DFT results

We ran GGA-PBEsol on In₃AlP₃Sb (Cm, No. 8) (on the lattice of Ga3AlP3Sb) and found that its lowest optical phonon frequency at Γ (imaginary shown as negative) is -35.69 cm⁻¹.

We ran PET-MAD-S 1.6 (machine-learned potential) on HfNb2VC4 (I4/mmm) (remark: without LO-TO splitting) and found that its highest phonon wavenumber at q = 0 (without LO–TO splitting) is 653 cm⁻¹.

We ran GGA-PBEsol on yttrium hypocarbide electride (R3̄m, No. 166) (+1.6% biaxial strain in the (0001) plane) (remark: without LO-TO splitting) and found that its highest phonon wavenumber at q = 0 (without LO–TO splitting) is 376 cm⁻¹.

We ran SCAN on CaMgIn (P4/nmm, No. 129) and found that its volume per atom is 27.5 Å3/atom.

When Hf₄PtPd (P4/mmm, No. 123) (+2.4% uniaxial strain along [001], other dimensions held) is calculated with GGA-PBEsol (remark: doubtful), the total energy per atom referenced to zero strain is 5.990 meV per atom.

When CaNi₄O₈ (R3̄m, No. 166) (+1% biaxial strain in the (0001) plane) is calculated with SevenNet-l3i5 (machine-learned potential) (remark: without LO-TO splitting), the highest phonon wavenumber at q = 0 (without LO–TO splitting) is 544 cm⁻¹.

When ScAsSSe3 (P1) is calculated with evGW0@r2SCAN, the theoretical minimum vertical band gap is 1.616 eV.

When Ba₃Br₂Cl₄ (Amm2, No. 38) is calculated with TASK, the me* is 0.74 m_0.